First-principles data

VPd$_2$ (Immm, #71), (010) in-plane biaxial strain of +2%, no out-of-plane cell relaxation; r2SCAN+SOC; theoretical band gap 0.00 eV
Pb$_2$HgSe$_2$Te (Cm, #8); optPBE-vdW (remark: doubtful: the gap is so narrow that the bands may be crossed or inverted); theoretical band gap 0.11 eV
ThBi (R-3m); HSE06 hybrid DFT; theoretical band gap 0.00 eV
cinnabar-type HgSe (P3221); r2SCAN+rVV10; theoretical band gap 0.99 eV; vs measured: HgSe (F-43m): band gap = 0.0 eV (zero-gap material)
Cd2SeTe (P3m1), +1% biaxial strain in the (11-20) plane; DFT (PBEsol) (remark: doubtful: the gap is so narrow that the bands may be crossed or inverted); theoretical band gap 0.05 eV
Nb3Ga2 (P4/mbm), on the lattice of Nb3Sn2; TASK; theoretical band gap 0.00 eV
NbSe2Cl2, sheet, -1% uniaxial strain in its plane, at right angles to a shortest lattice vector; HSE06 hybrid DFT; theoretical band gap 2.20 eV
K2CuAgHf2Se6 (Amm2), on the lattice of K2CuAgHf2S6; rev-vdW-DF2 (remark: doubtful: the gap is so narrow that the bands may be crossed or inverted); theoretical band gap 0.12 eV
PtNi7 (P-6m2), +1.5% uniaxial strain along [11-20]; HSE06 hybrid DFT (remark: doubtful: the cell isn't fully relaxed); theoretical band gap 0.00 eV
In$_3$AuO$_6$ (P-1, #2), under 2 GPa pressure; HSE06 hybrid DFT; theoretical band gap 2.64 eV
stannite-type Cu$_2$ZnGeSe$_4$, (100) plane strained biaxially by +1%; CAM-B3LYP; theoretical band gap 3.35 eV; vs measured: unstrained Cu2ZnGeSe4 (tetragonal): band gap = 1.63 eV
Pt$_2$Ni$_3$TiAl$_6$ (Amm2, #38), +2.25% uniaxial deformation along [100]; DFT (PBEsol); theoretical band gap 0.00 eV